Q: What does r²SCAN+rVV10 give for the (100) Sb3AsS6 surface (Pmc21)?
A: The semilocal ionisation energy is 5.57 eV and the semilocal electron affinity is 4.53 eV.

Task: estimate the learned potential, on a structure that it relaxed and DFT didn't result for the (10-10) surface of Pd2BiTe (P-6m2).
Answer: adsorption energy of CO by a learned potential, on a structure that it relaxed and DFT didn't -0.79 eV